1. L12 Cu3Al (Pm-3m), (110) surface: r²SCAN surface energy 1.73 J/m2
2. NiYSi2 (Cmcm, no. 63), (110) face, treated as non-magnetic: r²SCAN surface energy 1.55 J/m2
3. PtPb2O6 (P42/mnm, no. 136), (100) face: r²SCAN surface energy 1.16 J/m2
4. Pt2Mg (Fd-3m, no. 227), (100) face: r²SCAN surface energy 1.31 J/m2
5. CaLiP (Pnma, no. 62), (201) face: r²SCAN surface energy 0.99 J/m2
6. monazite-type LaAsO4, (011) face: r²SCAN surface energy 0.56 J/m2
7. GaCu2Y3 (Cmcm, no. 63), (010) face: r²SCAN surface energy 0.91 J/m2
8. Cd3Ni2Ho2 (Cmmm, no. 65), (010) face, treated as non-magnetic: r²SCAN surface energy 0.90 J/m2
9. Al2Nb5C3 (R-3m, no. 166), (01-15) face: r2SCAN+rVV10 surface energy 2.61 J/m2
10. InHg2CuS4 (Pmn21, no. 31), (210) face: r²SCAN surface energy 0.33 J/m2
11. Ca3Fe2Zr2SiO12 (I41/acd), (101) surface: r²SCAN (remark: may be polar) surface energy 1.59 J/m2
12. Ga2PbTe2Se2 (Cccm, no. 66), (001) face: r2SCAN+rVV10 surface energy 0.29 J/m2
13. Ni2InO4 (Fd-3m), (100) surface: r²SCAN surface energy 1.26 J/m2
14. Sc5Ge4 (Pnma, no. 62), (010) face: GGA-PBEsol surface energy 1.32 J/m2
15. MoTiN2 (P63/mmc, no. 194), (10-11) face: r²SCAN surface energy 1.14 J/m2
16. Fe3ZrGe2 (P21/m, no. 11), (101) face: r²SCAN surface energy 1.77 J/m2
17. Fe8MnTa3 (R3m, no. 160), (11-26) face: r²SCAN surface energy 2.78 J/m2
18. Bi2SrLi2 (P4/nmm, no. 129), (110) face: r²SCAN surface energy 0.56 J/m2
19. In2AgAsS2 (Cc, no. 9), (010) face: r²SCAN surface energy 0.48 J/m2
20. Ge2SiP3 (C2/m), (20-1) surface: r2SCAN+D4 surface energy 0.13 J/m2
21. ZrY4N5 (I4/mmm, no. 139), (001) face: r²SCAN surface energy 1.12 J/m2
22. double perovskite ReCaSr2O6, (10-2) face: r²SCAN surface energy 1.18 J/m2
23. Ni3Ti2P3 (Pnma, no. 62), (103) face, treated as non-magnetic: r²SCAN surface energy 1.64 J/m2
24. TlEr3S (Pnma, no. 62), (010) face: r²SCAN surface energy 1.16 J/m2